Simulation summary

At the r2SCAN meta-GGA level, Mg2AgAu [P4/mmm] (remark: doubtful: the cell and its end members may not have kept one structure) shows an alloy formation enthalpy from the Pm-3m parent compounds MgAu and MgAg of -5.903 meV/atom.